At the r²SCAN+rVV10 level, BiSc3Sb2 (space group C2/c, No. 15) shows a Sc 3d contribution to N(EF) in states per eV per Sc atom of 0.20, a Bi 6s contribution to N(EF) in states per eV per Bi atom of 0.001, a Bi 6p contribution to N(EF) in states per eV per Bi atom of 0.090, a Sb 5s contribution to N(EF) in states per eV per Sb atom of 0.001 and a Sb 5p contribution to N(EF) in states per eV per Sb atom of 0.074.
According to r2SCAN, Al3RuNb2 (space group P63/mmc, No. 194) has a product of resistivity and electron mean free path along the least favourable axis of 16.0 ×10⁻¹⁶ Ω m².
According to r²SCAN+rVV10, Bi4Sn2In5 (space group P2/m, No. 10) has an energy width ΔE of the hyperbolic window of 0.00 eV and an average imaginary part of the interband relative permittivity (800–2500 nm) of 73.
According to HSE06, C13H12F2N2O4 (space group Pc, No. 7) has a computed electronic band gap of 4.05 eV.